{"formula": "water-induced Si–F bond scission in the Si(SiH3)3–F cluster model of post-halogen-etch Si in aqueous media", "case": "3 additional explicit water molecules, pure water, associative mechanism", "xc": "DLPNO-CCSD(T)/CBS//B3LYP-D4 plus ωB97M-V/SMD solvation", "remark": "this method missed its lab check; the change with temperature is unreliable", "log10 of the reaction rate per bond in 1/s from the Eyring equation for pure water at 80 °C": -2.9, "log10 of the reaction rate per bond in 1/s from the Eyring equation for pure water at 160 °C": -1.7}
{"formula": "dried amorphous SiO2, with strained, exposed Si and 1.4 free OH per nm²", "case": "C atom (in C4H10O3P; bonded to 3 H and C) of reacted BuPO3H2 (split into C4H10O3P (on Si) and H (on O)), coverage 0.69 per nm²", "xc": "r2SCAN ΔSCF on r2SCAN+rVV10 geometries", "remark": "its lab check passed, but had no case like this; one small patch, and a learned potential made the glass; the surface is metastable, as it has a lower form; other products may be lower", "C 1s XPS peak position on a binding-energy scale zeroed at the adsorbate-free surface's vacuum level and calibrated with one measured line [eV]": 290.41}
{"formula": "the gas-phase dissociative electron attachment e⁻ + Mo(OH)2 → Mo(OH)⁻ + OH", "xc": "B2GP-PLYP-D3(BJ)//ωB97X-D3(BJ)", "remark": "not checked against measurements", "0 K thermochemical limit for the reaction [eV]": 3.69}
{"formula": "c-elemental silicon", "case": "substitutional S (S_Si), charge +1, spin 1/2, about C3v symmetry, nucleus: S with 4 Si at 2.42 to 2.46 Å, part of the defect, 2.45 Å from the atom with the most spin", "xc": "r2SCAN on HSE06 geometries", "quadrupole coupling constant (QCC) eQV_zz/h for sulfur-33 [MHz]": -0.43, "spin density integrated over the atom's Voronoi cell [electrons]": 0.036}
{"formula": "AlH3 adsorbed on the Al/Co-terminated CoAl(110) surface", "xc": "r2SCAN+rVV10//rev-vdW-DF2", "remark": "the same calculation in rev-vdW-DF2 missed its lab check; the slab's lower magnetic state isn't used", "adsorption energy, with more negative values meaning stronger binding [eV]": -4.16, "formation energy with respect to solid Al and gas-phase H2 [eV]": -2.61}
{"formula": "reaction Ru(Me-amd)(CO)2* → Ru(Me-amd)(CO)* + CO* on Ru(10-11)", "case": "Me-amd: N,N'-dimethylacetamidinate", "xc": "rev-vdW-DF2", "Ru–C distance in the transition state, breaking bond [Å]": 3.13, "absolute value of the transition-state imaginary frequency, frozen slab [cm^-1]": 43, "q_Bader(ads) at the TS [e]": -0.74, "zero-point vibrational energy correction to the forward reaction barrier [eV]": -0.01}
{"formula": "reaction of water with GeH(GeH3)F-H (a cluster model for germanium) that breaks the Ge-H bond in aqueous solution", "case": "3 additional explicit water molecules, pure water, associative mechanism", "xc": "LC-ωPBE-D3(BJ)/SMD//B3LYP-D4", "remark": "this method missed its lab check; no saddle was found, so a constrained structure stands in for it", "ΔG‡(TS1) vs. separated reactants (Ge–O formation, 25 °C) [kJ/mol]": 22.0}
{"formula": "LuCuSn", "sg": "P63/mmc", "case": "r2SCAN structure", "xc": "r2SCAN+SOC", "mean Fermi velocity v_F [×10⁵ m/s]": 6.42}
{"formula": "reaction Al(CH3)3* → Al(CH3)2* + CH3* on Al/Ni-terminated NiAl(110) precovered with 8.5 CO per nm²", "case": "simulation cell of 0.94 nm² in the surface plane", "xc": "optB88-vdW//rev-vdW-DF2", "remark": "the same calculation in rev-vdW-DF2 missed its lab check on clean surfaces' barriers; the barrier may be far too high, as the top wasn't joined to the reactant; no saddle, as the path falls straight to the products", "proposed-path peak energy vs. separately adsorbed products [eV]": 0.37}
{"formula": "In-Ga-O in the amorphous phase (In:Ga at. ratio 3:1)", "case": "O atom (bonded to 2 In and 1 Ga; 3.97 Å from the defect) at an O vacancy (charge 0; the missing O was bonded to 3 In; nearest metals In at 1.7 Å, In at 2.0 Å, In at 2.1 Å, In at 3.7 Å and In at 3.7 Å)", "xc": "HSE06 on r2SCAN geometries", "remark": "such values missed their lab check; a learned potential made the glass; the structure isn't a minimum in HSE06; it may ionize in a larger cell", "¹⁷O quadrupole coupling constant (C_Q) [MHz]": 6.20}
{"formula": "hydroxyl-covered monoclinic HfO2(-111) with OH densities of 2.3 nm⁻² (terminal) and 2.3 nm⁻² (bridging)", "case": "C atom (bonded to 2 C and Si) of intact adsorbed SiPh(OMe)3, surface coverage 0.76 nm⁻²", "xc": "PBEsol ΔSCF on r2SCAN+rVV10 geometries", "remark": "not checked against measurements", "core-level C 1s binding-energy shift (relative to C bonded to 2 C and Si in gaseous SiPh(OMe)3) [eV]": -0.89}
{"formula": "encounter complex of Pt(CH3)2 and CH3CH2I en route to the oxidative-addition product Pt(C2H5)(CH3)2I in the gas phase", "case": "singlet state", "xc": "ωB97X-D3(BJ)", "r_C–I (bond cleaved in the reaction) [Å]": 2.13, "Mayer bond order of the C–I bond broken in the reaction": 1.00, "Pt-C bond distance (bond that forms during the reaction) [Å]": 3.65, "Pt–C Mayer BO (bond made in the reaction)": 0.00, "Pt-I bond distance (bond that forms during the reaction) [Å]": 2.64, "Pt–I Mayer BO (bond made in the reaction)": 0.45}